First-principles data

When Cl substituting for S (Cl_S) (site 4 of 4) in RbIn5S8 [#12] (1 out of 16) is calculated with r²SCAN, the substitution energy is 0.06 eV.
When Nb substituting for Ti (Nb_Ti) (site 1 of 2) in Ni3Ti-type TiPd3 (1 out of 12) is calculated with PBEsol, the substitution energy is 1.01 eV.